According to r²SCAN+rVV10, tetragonal Cu₂ZnGeTe₄ [I-42m] has a shear modulus of 26 GPa and a modulus of elasticity of 68 GPa.